(001)-oriented Sc4In2O surface (space group #139), 15.1 Å film by r²SCAN+D3(BJ)-ATM => computed VBM–CBM gap 0.0 eV